Computed values

r²SCAN with HSE06 band edges run on quartz (silicon(IV) oxide) (P3_221, trigonal), interstitial As atom (As_{i}) (remark: a lower state may be missing; a further charge may be stable) finished: highest thermodynamically stable charge state = 3 e, minimum stable charge state = -3 e
r²SCAN with HSE06 band edges run on ordered Ga0.125Al0.875N (Cm, monoclinic), Ga-site P (PGa), an ordered alloy (remark: a further charge may be stable) finished: highest thermodynamically stable charge state = 2 e, minimum stable charge state = 0.00 e
HSE06 run on 4H-carborundum, interstitial Co atom (Co_{i}) (remark: a lower state may be missing; a further charge may be stable; this method missed its lab check) finished: highest thermodynamically stable charge state = 1 e, minimum stable charge state = -1 e
r²SCAN with HSE06 band edges run on ordered Hf0.5Zr0.5O2 (P2_1, monoclinic), O-site P (PO), an ordered alloy, on the 2a site with 2 Zr + 1 Hf + 1 O neighbours at a mean 2.21 Å (remark: a further charge may be stable; this method missed its lab check) finished: highest thermodynamically stable charge state = 5 e, minimum stable charge state = -1 e
r²SCAN with HSE06 band edges run on Cu2O (Pn-3m), Y on Cu's site (remark: a further charge may be stable) finished: highest thermodynamically stable charge state = 2 e, minimum stable charge state = 1 e
DD-RSH-CAM run on MgAl2O4 spinel (Fd-3m), interstitial As (remark: a lower state may be missing; a further charge may be stable; this method missed its lab check) finished: highest thermodynamically stable charge state = 5 e
HSE06 run on ScAl7N8 (Cm), Ni on Al's site, an ordered alloy, on the 2a site with 4 N neighbours at a mean 1.91 Å (remark: a charge may not be stable; the carriers may be the host's own; this method missed its lab check) finished: highest thermodynamically stable charge state = 3 e
HSE06 run on 2H-molybdenum(IV) selenide, Se-site N (NSe) (remark: not checked against measurements) finished: highest thermodynamically stable charge state = 0.00 e, minimum stable charge state = -1 e
DD-RSH-CAM run on C (Fd-3m), Zn on C's site finished: highest thermodynamically stable charge state = 1 e, minimum stable charge state = -2 e
r²SCAN with HSE06 band edges run on ordered Ge0.25Si0.75 (P-4m2, tetragonal), Si-site Cr (CrSi), an ordered alloy, on the 2g site with 2 Si + 2 Ge neighbours at a mean 2.38 Å (remark: a further charge may be stable; a charge may not be stable; this method missed its lab check) finished: highest thermodynamically stable charge state = 0.00 e, minimum stable charge state = -1 e
DD-RSH-CAM run on zinc telluride (F-43m, cubic), Te-site Cl (ClTe) (remark: this method missed its lab check) finished: highest thermodynamically stable charge state = 1 e, minimum stable charge state = -1 e
r²SCAN with HSE06 band edges run on cubic BAs (F-43m), Cu on B's site (remark: a further charge may be stable; this method missed its lab check) finished: highest thermodynamically stable charge state = 0.00 e, minimum stable charge state = -2 e
r²SCAN+rVV10 with HSE06 band edges run on rhombohedral moly disulfide, Mo-site P (PMo) (remark: this method missed its lab check) finished: highest thermodynamically stable charge state = 0.00 e, minimum stable charge state = -1 e
DD-RSH-CAM run on zinc-blende GaP (F-43m), interstitial Si (remark: a lower state may be missing; a charge may not be stable; a further charge may be stable; this method missed its lab check) finished: highest thermodynamically stable charge state = 2 e
r²SCAN with HSE06 band edges run on alpha-gallium sesquioxide, interstitial W atom (W_{i}) (remark: a lower state may be missing; a further charge may be stable) finished: highest thermodynamically stable charge state = 6 e, minimum stable charge state = 1 e
r²SCAN with HSE06 band edges run on tetragonal perovskite barium metatitanate, O-site S (SO), on the 1b site with 2 Ti neighbours at a mean 2.05 Å (remark: the perfect host is probably unstable at 0 K) finished: highest thermodynamically stable charge state = 3 e, minimum stable charge state = 0.00 e